Relaxed structures from a DFT study of In on Ga's site at the P core of the perfect 60° dislocation in GaP (F-43m)

They can include metastable forms and reference structures, such as a clean host or a free molecule. Learned potentials proposed many of the starting structures, and made any amorphous part.

The defect in the dipole's cell (Ga287InP288), relaxed in r2SCAN:
576
Lattice="18.2202 -18.9769 -0.8794 21.7806 18.9769 0.4988 0 0 15.4207" pbc="T T T"
P 23.852 -0.412 -0.225
P 22.123 -3.564 0.002
Ga 17.622 -2.769 -0.015
Ga 24.337 -2.755 0.006
P 20.069 -6.722 0.145
Ga 22.285 -5.932 0.126
P 15.474 -3.611 0.068
P 19.843 -16.21 0.191
Ga 15.502 -15.416 0.246
Ga 22.128 -15.411 0.191
P 22.296 -13.038 0.218
Ga 24.569 -12.278 0.235
Ga 17.866 -12.249 0.245
P 17.907 -9.889 0.245
P 24.621 -9.879 0.213
Ga 20.123 -9.088 0.203
P 26.879 -6.643 0.19
Ga 15.639 -5.957 0.202
P 29.166 -3.29 0.176
P 15.651 -13.058 0.303
Ga 26.874 -9.067 0.253
Ga 29.132 -5.754 0.254
P 10.662 -0.644 0.267
Ga 13.527 -9.118 0.359
P 13.471 -6.791 0.361
Ga 11.186 -2.918 0.39
P 11.33 -9.894 0.482
Ga 31.621 -2.631 0.47
Ga 9.109 -6.129 0.588
P 38.887 -0.419 0.636
P 6.886 -6.782 0.693
P 9.098 -3.841 0.708
P 32.246 -0.31 0.705
Ga 34.558 0.427 0.666
Ga 4.97 -2.762 0.842
P 35.06 2.76 0.805
Ga 33.121 6.771 0.923
P 5.482 -0.444 1.034
Ga 7.807 0.257 1.039
Ga 1.167 0.422 1.01
Ga 30.906 3.815 0.964
P 30.896 6.11 1.022
P 8.328 2.589 1.103
P 28.749 3.009 1.118
Ga 28.669 9.882 1.123
In 10.864 3.261 1.246
P 10.877 5.878 1.211
Ga 26.499 6.81 1.197
P 13.141 9.105 1.233
P 26.463 9.133 1.216
P 24.339 5.952 1.307
Ga 13.135 6.685 1.282
P 19.874 9.08 1.331
Ga 15.394 9.888 1.304
Ga 22.09 9.885 1.307
P 22.144 12.246 1.336
P 15.454 12.278 1.31
Ga 24.36 13.063 1.297
P 15.629 2.726 1.412
Ga 17.842 3.543 1.439
Ga 24.465 3.603 1.365
P 17.696 5.915 1.36
Ga 19.913 6.713 1.356
Ga 17.724 13.04 1.352
P 17.917 15.407 1.412
P 24.525 15.417 1.375
Ga 20.202 16.215 1.42
P 13.866 -0.517 1.496
P 22.318 2.754 1.453
Ga 16.014 0.367 1.593
P 20.53 -0.421 1.678
P 27.162 -0.336 1.701
Ga 22.696 0.407 1.662
P 18.761 -3.573 1.935
Ga 20.946 -2.769 1.9
P 25.574 -3.508 1.977
Ga 14.351 -2.813 1.976
Ga 27.828 -2.653 2.031
Ga 29.072 0.874 1.96
Ga 18.78 -15.405 2.128
Ga 21.192 -12.245 2.147
P 21.243 -9.873 2.133
Ga 23.484 -9.088 2.131
P 16.748 -6.743 2.13
P 23.448 -6.706 2.069
Ga 18.937 -5.932 2.064
Ga 25.684 -5.892 2.095
P 16.535 -16.231 2.161
P 18.951 -13.042 2.166
Ga 14.599 -12.238 2.244
P 27.991 -9.894 2.208
Ga 16.811 -9.094 2.178
P 30.266 -6.609 2.213
P 14.615 -9.899 2.272
Ga 12.373 -6.028 2.304
P 12.258 -3.71 2.293
Ga 10.229 -9.156 2.431
Ga 32.556 -5.881 2.353
P 32.713 -3.493 2.405
P 10.203 -6.852 2.489
Ga 35.061 -2.75 2.466
Ga 5.845 -5.968 2.645
P 35.569 -0.415 2.583
Ga 37.857 0.404 2.573
P 5.931 -3.632 2.744
Ga 8.144 -2.973 2.677
Ga 31.361 0.695 2.675
Ga 34.1 3.646 2.751
P 34.175 5.973 2.83
P 2.195 -0.4 2.934
P 31.898 2.967 2.862
P 8.762 -0.706 2.991
Ga 4.484 0.409 2.969
P 4.975 2.751 3.007
Ga 7.313 3.474 3.049
Ga 29.805 6.84 2.972
P 29.775 9.147 3.029
Ga 27.651 3.766 3.066
P 7.462 5.874 3.05
P 27.61 6.075 3.108
Ga 9.743 6.656 3.129
Ga 12.009 9.932 3.142
P 14.307 5.89 3.232
Ga 23.23 6.74 3.239
P 16.521 9.083 3.24
P 23.186 9.094 3.227
Ga 25.379 9.913 3.159
P 25.413 12.253 3.208
P 12.252 2.565 3.306
P 25.574 2.807 3.298
Ga 14.446 3.497 3.32
P 21.04 5.924 3.288
Ga 16.544 6.699 3.274
Ga 18.76 9.87 3.259
P 18.824 12.241 3.277
Ga 21.064 13.043 3.273
P 21.257 15.406 3.338
Ga 23.504 16.238 3.32
Ga 12.653 0.207 3.35
P 19.007 2.75 3.392
Ga 21.191 3.562 3.366
P 17.198 -0.428 3.567
P 23.852 -0.412 3.63
Ga 19.37 0.395 3.567
Ga 25.982 0.482 3.583
Ga 17.621 -2.768 3.841
P 15.473 -3.609 3.923
P 22.123 -3.564 3.857
Ga 24.337 -2.755 3.861
P 20.068 -6.722 4
P 26.878 -6.639 4.049
Ga 22.285 -5.932 3.981
P 29.166 -3.29 4.031
P 19.838 -16.21 4.051
Ga 15.501 -15.416 4.101
Ga 22.121 -15.41 4.056
P 22.295 -13.038 4.075
Ga 24.57 -12.277 4.091
Ga 17.866 -12.249 4.1
P 17.907 -9.888 4.101
P 24.621 -9.878 4.07
Ga 20.123 -9.088 4.058
Ga 26.872 -9.061 4.115
Ga 15.638 -5.955 4.057
Ga 29.132 -5.754 4.111
P 10.661 -0.66 4.12
P 15.65 -13.057 4.158
Ga 13.527 -9.117 4.214
P 13.471 -6.79 4.216
Ga 11.183 -2.928 4.243
P 11.33 -9.894 4.337
Ga 31.621 -2.631 4.325
Ga 9.107 -6.133 4.444
P 6.884 -6.784 4.548
P 38.886 -0.419 4.492
Ga 34.558 0.427 4.522
P 9.095 -3.846 4.564
P 32.245 -0.309 4.561
Ga 4.981 -2.75 4.697
P 35.059 2.761 4.66
Ga 30.906 3.815 4.819
Ga 33.121 6.772 4.778
P 5.52 -0.432 4.89
Ga 7.873 0.296 4.896
Ga 1.166 0.421 4.869
P 30.896 6.11 4.877
P 8.488 2.631 4.958
P 28.749 3.008 4.973
Ga 28.668 9.881 4.978
Ga 10.923 3.315 5.119
P 10.882 5.776 5.065
Ga 13.128 6.659 5.137
Ga 26.499 6.809 5.052
P 13.133 9.086 5.088
P 26.462 9.133 5.071
Ga 24.465 3.603 5.22
P 17.699 5.916 5.215
P 24.339 5.952 5.163
Ga 19.915 6.715 5.212
P 19.876 9.081 5.186
Ga 15.389 9.878 5.159
Ga 22.091 9.887 5.162
P 22.146 12.248 5.191
P 15.45 12.271 5.165
Ga 17.722 13.036 5.207
Ga 24.363 13.066 5.152
P 24.533 15.422 5.231
P 15.647 2.728 5.282
P 22.318 2.754 5.308
Ga 17.854 3.545 5.302
P 17.915 15.405 5.268
Ga 20.201 16.214 5.276
P 13.881 -0.526 5.372
P 20.53 -0.422 5.533
Ga 16.026 0.368 5.453
Ga 22.697 0.407 5.517
P 27.162 -0.336 5.556
P 18.761 -3.573 5.79
P 25.574 -3.507 5.833
Ga 14.354 -2.822 5.839
Ga 20.947 -2.769 5.755
Ga 29.071 0.874 5.815
P 23.448 -6.706 5.924
Ga 18.937 -5.933 5.919
Ga 27.828 -2.653 5.887
P 16.533 -16.231 6.018
Ga 18.778 -15.405 5.986
P 18.951 -13.042 6.021
Ga 21.192 -12.244 6.002
P 21.242 -9.873 5.989
Ga 16.81 -9.094 6.032
Ga 23.483 -9.089 5.987
P 16.747 -6.742 5.985
Ga 25.683 -5.891 5.952
Ga 14.598 -12.238 6.099
P 14.614 -9.899 6.127
P 27.996 -9.914 6.054
P 30.266 -6.614 6.067
P 12.258 -3.712 6.148
Ga 12.373 -6.03 6.16
Ga 32.555 -5.884 6.208
Ga 10.229 -9.157 6.287
P 10.203 -6.853 6.345
P 32.712 -3.495 6.259
Ga 35.06 -2.751 6.321
P 35.569 -0.415 6.438
Ga 37.856 0.404 6.428
Ga 5.845 -5.967 6.5
Ga 8.144 -2.971 6.53
Ga 31.36 0.695 6.531
P 5.931 -3.63 6.601
Ga 34.099 3.646 6.606
P 31.898 2.967 6.717
P 34.175 5.973 6.685
P 2.205 -0.399 6.787
Ga 4.499 0.41 6.816
P 5.007 2.75 6.85
Ga 29.805 6.84 6.827
P 8.764 -0.704 6.852
Ga 7.362 3.473 6.883
Ga 27.652 3.766 6.921
P 7.465 5.872 6.904
P 29.775 9.147 6.884
P 27.61 6.076 6.963
Ga 9.751 6.627 6.974
Ga 12.008 9.926 6.996
Ga 25.38 9.914 7.015
P 12.178 2.61 7.072
P 14.306 5.888 7.088
P 21.041 5.924 7.144
Ga 16.544 6.697 7.129
Ga 23.231 6.741 7.094
P 16.52 9.081 7.095
P 23.186 9.094 7.082
Ga 18.759 9.869 7.114
P 18.824 12.24 7.132
P 25.414 12.254 7.064
Ga 21.065 13.043 7.128
Ga 12.622 0.237 7.177
P 25.575 2.807 7.153
Ga 14.416 3.496 7.159
Ga 21.196 3.563 7.223
P 21.259 15.406 7.193
Ga 23.508 16.239 7.174
P 19.013 2.749 7.251
P 17.202 -0.428 7.426
Ga 19.375 0.394 7.425
Ga 25.983 0.482 7.438
P 23.853 -0.411 7.485
P 22.123 -3.564 7.712
Ga 17.623 -2.769 7.697
Ga 24.337 -2.753 7.716
Ga 22.285 -5.932 7.835
P 15.476 -3.612 7.782
P 19.85 -16.21 7.901
Ga 22.14 -15.413 7.9
P 22.298 -13.039 7.928
Ga 24.572 -12.279 7.945
P 24.622 -9.88 7.923
Ga 20.122 -9.088 7.913
P 20.068 -6.722 7.855
P 26.879 -6.648 7.901
Ga 15.639 -5.957 7.914
P 29.165 -3.292 7.886
Ga 15.498 -15.415 7.956
P 15.649 -13.057 8.013
Ga 17.865 -12.249 7.954
P 17.907 -9.888 7.955
Ga 26.876 -9.073 7.963
Ga 29.132 -5.757 7.965
P 10.661 -0.659 7.978
Ga 13.527 -9.118 8.07
P 13.471 -6.791 8.071
Ga 11.187 -2.928 8.098
P 11.33 -9.894 8.192
Ga 31.62 -2.632 8.18
Ga 9.108 -6.13 8.299
P 38.89 -0.419 8.346
P 6.885 -6.782 8.403
P 9.097 -3.842 8.419
P 32.245 -0.31 8.415
Ga 34.557 0.427 8.376
P 35.057 2.76 8.515
Ga 4.982 -2.749 8.553
Ga 33.121 6.771 8.633
P 5.519 -0.43 8.746
Ga 1.171 0.422 8.72
Ga 30.906 3.815 8.675
P 30.896 6.11 8.732
Ga 7.87 0.297 8.755
P 8.488 2.631 8.817
P 28.749 3.009 8.828
Ga 28.669 9.882 8.834
Ga 10.911 3.32 8.945
P 10.88 5.776 8.923
Ga 26.5 6.81 8.908
P 13.133 9.085 8.944
P 26.463 9.133 8.926
P 24.34 5.952 9.018
Ga 13.126 6.658 8.993
P 19.875 9.08 9.041
Ga 15.388 9.877 9.014
Ga 22.091 9.887 9.017
P 22.146 12.248 9.046
P 15.45 12.27 9.02
Ga 24.363 13.066 9.007
P 15.63 2.727 9.123
Ga 24.469 3.603 9.076
P 17.697 5.915 9.07
Ga 19.914 6.714 9.067
Ga 17.722 13.036 9.062
P 17.916 15.405 9.123
P 24.533 15.422 9.086
Ga 20.203 16.214 9.13
P 13.87 -0.516 9.208
P 22.323 2.754 9.163
Ga 17.844 3.544 9.151
Ga 16.018 0.368 9.305
P 20.534 -0.423 9.389
P 27.162 -0.336 9.411
Ga 22.699 0.407 9.373
P 18.763 -3.574 9.645
Ga 20.949 -2.77 9.611
P 25.574 -3.508 9.686
Ga 14.351 -2.815 9.689
Ga 27.828 -2.653 9.741
Ga 29.072 0.874 9.671
Ga 18.779 -15.405 9.833
P 21.243 -9.873 9.842
Ga 23.483 -9.088 9.84
P 16.75 -6.747 9.839
P 23.448 -6.706 9.778
Ga 18.938 -5.934 9.775
Ga 25.683 -5.892 9.802
P 16.534 -16.231 9.869
P 18.951 -13.042 9.874
Ga 21.192 -12.244 9.854
P 27.996 -9.914 9.909
Ga 16.811 -9.097 9.888
P 30.265 -6.614 9.922
Ga 14.598 -12.238 9.955
P 14.614 -9.899 9.983
Ga 12.374 -6.03 10.016
P 12.258 -3.711 10.004
Ga 10.229 -9.156 10.142
Ga 32.555 -5.884 10.062
P 32.712 -3.496 10.114
P 10.204 -6.852 10.199
Ga 35.06 -2.751 10.176
P 35.569 -0.416 10.292
Ga 37.856 0.404 10.281
Ga 5.845 -5.967 10.355
Ga 8.145 -2.97 10.386
Ga 31.361 0.695 10.385
P 5.932 -3.63 10.456
Ga 34.099 3.646 10.462
P 34.175 5.973 10.541
P 2.203 -0.399 10.642
P 31.897 2.967 10.572
P 8.762 -0.703 10.711
Ga 4.497 0.411 10.671
P 5.006 2.751 10.705
Ga 7.361 3.474 10.739
Ga 29.805 6.84 10.683
P 29.775 9.147 10.739
Ga 27.652 3.766 10.777
P 7.465 5.873 10.76
P 27.61 6.076 10.818
Ga 9.75 6.627 10.831
P 12.176 2.609 10.89
P 14.305 5.887 10.943
Ga 23.231 6.74 10.949
P 23.186 9.094 10.937
Ga 12.008 9.925 10.851
Ga 25.38 9.914 10.87
P 25.414 12.254 10.919
Ga 12.62 0.235 11.02
P 25.575 2.807 11.009
Ga 14.413 3.494 11.008
P 21.041 5.924 10.999
Ga 16.544 6.696 10.985
P 16.519 9.08 10.95
Ga 18.759 9.869 10.969
P 18.824 12.24 10.987
Ga 21.065 13.043 10.983
P 21.259 15.406 11.048
Ga 23.507 16.239 11.028
P 19.013 2.748 11.097
Ga 21.196 3.563 11.075
P 17.202 -0.43 11.277
P 23.853 -0.412 11.341
Ga 19.373 0.393 11.277
Ga 25.983 0.482 11.294
P 15.478 -3.617 11.629
P 22.123 -3.564 11.568
Ga 17.623 -2.77 11.55
Ga 24.338 -2.755 11.571
Ga 22.122 -15.41 11.746
P 20.069 -6.723 11.71
Ga 22.286 -5.933 11.691
P 29.166 -3.29 11.74
P 19.839 -16.21 11.752
Ga 15.502 -15.416 11.81
P 22.295 -13.038 11.781
Ga 24.569 -12.276 11.799
Ga 17.866 -12.25 11.81
P 17.907 -9.889 11.811
P 24.621 -9.878 11.777
Ga 20.123 -9.089 11.769
Ga 26.872 -9.062 11.813
P 26.878 -6.64 11.753
Ga 15.64 -5.961 11.766
Ga 29.132 -5.754 11.818
P 10.661 -0.657 11.834
P 15.65 -13.058 11.868
Ga 13.527 -9.118 11.925
P 13.471 -6.79 11.927
P 11.33 -9.894 12.047
Ga 11.187 -2.926 11.954
Ga 31.621 -2.631 12.035
Ga 9.108 -6.131 12.153
P 38.886 -0.419 12.199
Ga 34.558 0.427 12.231
P 6.885 -6.783 12.258
P 9.098 -3.844 12.273
P 32.246 -0.309 12.27
Ga 4.981 -2.751 12.409
P 35.059 2.76 12.37
Ga 30.906 3.815 12.53
Ga 33.121 6.771 12.489
P 5.516 -0.431 12.601
Ga 7.865 0.298 12.614
Ga 1.165 0.421 12.572
P 30.896 6.11 12.587
P 8.484 2.631 12.674
P 28.749 3.009 12.684
Ga 28.669 9.882 12.689
Ga 10.918 3.316 12.771
P 10.88 5.776 12.779
Ga 13.127 6.658 12.849
Ga 26.499 6.81 12.763
P 13.133 9.086 12.799
P 26.463 9.133 12.781
Ga 24.466 3.603 12.931
P 17.698 5.915 12.925
P 24.339 5.952 12.873
Ga 19.913 6.714 12.922
P 19.875 9.081 12.896
Ga 15.388 9.877 12.87
Ga 22.091 9.887 12.872
P 22.146 12.248 12.901
P 15.45 12.271 12.875
Ga 17.722 13.036 12.917
Ga 24.362 13.066 12.862
P 24.532 15.422 12.941
P 13.881 -0.537 13.045
P 15.645 2.725 12.966
P 22.318 2.754 13.018
Ga 17.852 3.543 12.999
P 17.915 15.405 12.978
Ga 20.201 16.214 12.985
P 20.531 -0.422 13.244
Ga 16.02 0.365 13.157
Ga 22.697 0.407 13.228
P 27.162 -0.336 13.267
P 18.762 -3.574 13.5
P 25.574 -3.509 13.542
Ga 14.357 -2.827 13.537
Ga 20.947 -2.769 13.466
Ga 29.072 0.874 13.527
P 23.449 -6.706 13.634
Ga 18.938 -5.933 13.63
Ga 27.828 -2.653 13.597
P 16.535 -16.231 13.726
Ga 18.781 -15.406 13.691
P 18.951 -13.042 13.73
Ga 21.192 -12.245 13.71
P 21.243 -9.874 13.698
Ga 16.811 -9.095 13.743
Ga 23.484 -9.089 13.696
P 16.749 -6.744 13.696
Ga 25.684 -5.893 13.659
Ga 14.599 -12.239 13.81
P 14.615 -9.9 13.838
P 27.992 -9.895 13.756
P 30.266 -6.609 13.776
Ga 12.373 -6.028 13.872
Ga 32.556 -5.881 13.917
P 12.258 -3.709 13.861
Ga 10.229 -9.156 13.997
P 32.713 -3.493 13.969
Ga 35.061 -2.75 14.031
P 10.203 -6.852 14.055
P 35.569 -0.415 14.147
Ga 37.857 0.404 14.137
Ga 5.845 -5.968 14.21
Ga 8.145 -2.973 14.239
Ga 31.361 0.695 14.241
P 5.931 -3.632 14.311
Ga 34.1 3.646 14.317
P 31.899 2.967 14.427
P 34.176 5.973 14.396
P 2.194 -0.4 14.495
Ga 4.482 0.409 14.518
P 4.976 2.751 14.55
Ga 29.805 6.84 14.538
P 8.759 -0.707 14.566
Ga 7.313 3.475 14.572
Ga 27.651 3.766 14.632
P 7.461 5.875 14.613
P 29.775 9.147 14.594
P 12.242 2.567 14.662
P 27.61 6.076 14.674
Ga 9.743 6.655 14.675
Ga 12.009 9.932 14.704
Ga 25.379 9.913 14.725
Ga 14.436 3.494 14.849
P 14.304 5.888 14.799
Ga 16.543 6.697 14.84
Ga 23.23 6.74 14.804
P 16.52 9.081 14.806
P 23.186 9.093 14.792
Ga 18.76 9.869 14.824
P 18.824 12.24 14.842
P 25.413 12.253 14.774
Ga 21.064 13.043 14.838
Ga 12.632 0.208 14.852
P 25.574 2.807 14.864
Ga 21.192 3.562 14.931
P 21.04 5.924 14.854
P 21.257 15.406 14.903
Ga 23.504 16.238 14.882
P 19.007 2.749 14.956
P 17.198 -0.428 15.133
Ga 19.37 0.395 15.133
Ga 25.982 0.482 15.149
